First-principles data

RbCsGeS3 (space group C2/m, No. 12); r2SCAN+rVV10 shifted to the HSE06 gap; zero-frequency electronic refractive index 1.95; high-frequency dielectric constant 3.80; index of refraction at 589 nm 2.01; birefringence Δn at long wavelengths 0.111; birefringence value (Δn) at λ = 589 nm 0.130; Vd 21
B2 GaNi (space group Pm-3m, No. 221); DFT-r2SCAN; shear modulus G 50.5 GPa; Young modulus 138 GPa; Poisson ratio (ν) 0.37; crystal density 8.95 g/cm3; B 178 GPa; universal anisotropic index 4.2
(NH4)2TiF5 (space group Pnma); r2SCAN + SOC; spin-only saturation magnetization μ₀M_s 0.09 T
TaFeTe2 (space group P21/c, No. 14); r2SCAN+rVV10; μ_0M_s 0.25 T; Fermi-level spin polarization 50 %
CuRu5Y6 (space group Immm, No. 71); DFT-r2SCAN; DOS at EF 0.53 per eV per atom
InVIr2 (space group P4/mmm, No. 123); DFT-r2SCAN; average partial charge on iridium by Bader partitioning -1.02 e; average partial charge on vanadium by Bader partitioning 1.32 e; average partial charge on indium by Bader partitioning 0.72 e
Rh2FeNb (space group P4/mmm, No. 123); DFT-r2SCAN; unscreened Drude plasma frequency ħω_p 5.02 eV; minimum principal-axis bare plasma energy ħω_p,min 4.89 eV; lowest plasmon excitation energy 9.57 eV; opaque-surface solar absorptance α_sol 39 %; daylight transmittance of a 10 nm film 8 %; energy width ΔE of the hyperbolic window 0.00 eV
W5V4Ti (space group P4/mmm, No. 123); DFT-r2SCAN; ΔEf -0.04 eV atom⁻¹